* orthorhombic CuInSeS (I212121, orthorhombic): r²SCAN √⟨u_a²⟩ of Cu at 298 K 0.134 Å, rms vibrational amplitude of Cu in the b direction at 298 K 0.137 Å, rms thermal displacement of Cu atoms parallel to c at 298 K 0.131 Å, √⟨u_a²⟩ of In at 298 K 0.108 Å, rms vibrational amplitude of In in the b direction at 298 K 0.107 Å, rms thermal displacement of In atoms parallel to c at 298 K 0.106 Å
* tetragonal Zr2RuPdBi2 (I-42d, tetragonal): r²SCAN rms thermal displacement of Zr atoms parallel to c at 298 K 0.070 Å, rms vibrational amplitude of zirconium in a direction perpendicular to c at 298 K 0.071 Å, rms thermal displacement of Ru atoms parallel to c at 298 K 0.069 Å, rms vibrational amplitude of ruthenium in a direction perpendicular to c at 298 K 0.069 Å, rms thermal displacement of Pd atoms parallel to c at 298 K 0.075 Å, rms vibrational amplitude of palladium in a direction perpendicular to c at 298 K 0.074 Å
* orthorhombic K2PdBrCl3 (Amm2, orthorhombic): r2SCAN+rVV10 √⟨u_a²⟩ of K at 298 K 0.146 Å, rms vibrational amplitude of K in the b direction at 298 K 0.168 Å, rms thermal displacement of K atoms parallel to c at 298 K 0.165 Å, √⟨u_a²⟩ of Pd at 298 K 0.144 Å, rms vibrational amplitude of Pd in the b direction at 298 K 0.126 Å, rms thermal displacement of Pd atoms parallel to c at 298 K 0.132 Å
* FeB-type YNi: r²SCAN √⟨u_a²⟩ of Y at 298 K 0.100 Å, rms vibrational amplitude of Y in the b direction at 298 K 0.105 Å, rms thermal displacement of Y atoms parallel to c at 298 K 0.095 Å, √⟨u_a²⟩ of Ni at 298 K 0.109 Å, rms vibrational amplitude of Ni in the b direction at 298 K 0.109 Å, rms thermal displacement of Ni atoms parallel to c at 298 K 0.112 Å